DFT results

[PBEsol] Zr2Pt2GeC in R3m, no. 160 (remark: doubtful: the cell is unstable against strain in DFT): C11 = 211.8 GPa, C12 = 152.0 GPa, C13 = 121.2 GPa, C33 = 247.4 GPa, C44 = -76.83 GPa
[PBEsol] Ca2SnGeAs4 in I-4, no. 82 (remark: doubtful: the cell is unstable against strain in DFT): C11 = 103.0 GPa, C12 = 44.28 GPa, C13 = 31.37 GPa, C33 = 28.11 GPa, C44 = 9.90 GPa
[HSE06] Ti2AlAg in P4/mmm, no. 123: C11 = 145.1 GPa, C12 = 111.7 GPa, C13 = 92.88 GPa, C33 = 202.8 GPa, C44 = 82.55 GPa
[LDA] CaIn3 in Fm-3m, no. 225: C11 = 40.02 GPa, C12 = 48.83 GPa, C44 = 11.44 GPa
[PET-OMat-S (machine-learned potential)] CeAu2Al in Fm-3m (remark: doubtful: the cell is unstable against strain in DFT): C11 = 111.3 GPa, C12 = 75.31 GPa, C44 = -17.61 GPa
[PET-OMat-S (machine-learned potential)] Ag4SnSb in P4/mmm, no. 123: C11 = 67.86 GPa, C12 = 70.50 GPa, C13 = 58.23 GPa, C33 = 128.9 GPa, C44 = 23.27 GPa
[MACE-MPA-0 (machine-learned potential)] LiFeO6Cl in P312: C11 = 121.2 GPa, C12 = 75.72 GPa, C13 = 7.80 GPa, C33 = 35.51 GPa, C44 = -3.70 GPa
[BEEF-vdW] Pt2CuIn in Fm-3m, no. 225 (remark: doubtful: the cell is unstable against strain in DFT): C11 = 103.4 GPa, C12 = 170.7 GPa, C44 = 65.49 GPa
[MACE-MPA-0 (machine-learned potential)] BaMgO2 in P4/nmm, no. 129 (remark: doubtful: the cell is unstable against strain in DFT): C11 = 88.00 GPa, C12 = 152.6 GPa, C13 = 37.92 GPa, C33 = 150.5 GPa, C44 = 35.27 GPa
[PBEsol] Ba2ZrPbO6 in I4/m (remark: doubtful: the cell is unstable against strain in DFT): C11 = 226.9 GPa, C12 = 86.00 GPa, C13 = 91.71 GPa, C33 = 262.3 GPa, C44 = -15.02 GPa
[PET-OMat-S (machine-learned potential)] Ag3AuSn2 in P-3m1, no. 164: C11 = 81.93 GPa, C12 = 71.18 GPa, C13 = 58.63 GPa, C33 = 71.59 GPa, C44 = -5.67 GPa
[PBEsol] La2InSi in Fm-3m, no. 225 (remark: doubtful: the cell is unstable against strain in DFT): C11 = 40.30 GPa, C12 = 68.46 GPa, C44 = 12.42 GPa
[PET-OMat-S (machine-learned potential)] Y2TaNbSi2 in P-4m2, no. 115: C11 = 121.7 GPa, C12 = 129.0 GPa, C13 = 62.59 GPa, C33 = 162.2 GPa, C44 = 58.34 GPa
[PET-MAD-S 1.6+D3(BJ) (machine-learned potential)] KCaP in P-62m, no. 189 (remark: doubtful: the cell is unstable against strain in DFT): C11 = 36.86 GPa, C12 = 52.63 GPa, C13 = 22.66 GPa, C33 = 67.39 GPa, C44 = 14.36 GPa
[SevenNet-0 (machine-learned potential)] InNbF6 in Fm-3m, no. 225: C11 = 38.84 GPa, C12 = 5.20 GPa, C44 = 0.18 GPa
[LDA] AgCu in P63/mmc (remark: doubtful: the cell is unstable against strain in DFT): C11 = 105.9 GPa, C12 = 150.1 GPa, C13 = 90.65 GPa, C33 = 174.3 GPa, C44 = 43.64 GPa